Task: estimate the HSE06 result for Mo on the Si site in 4H-silicon carbide (4H polytype, charge 0, spin 1, on the quasi-cubic site of Si, about C3v symmetry, nucleus: C with 3 Si at 1.86 to 1.87 Å and 1 Mo at 2.02 Å, 2.02 Å from the atom with the most spin, mean of 3 alike).
Answer: isotropic ¹³C hyperfine coupling a -12.5 MHz, axial ¹³C hyperfine coupling b (A∥ = a + 2b) 0.64 MHz, net spin on the atom (in its Voronoi cell) 0.032 electrons, net s spin on the atom (in its PAW sphere) -0.004 electrons and net p spin on the atom (in its PAW sphere) -0.013 electrons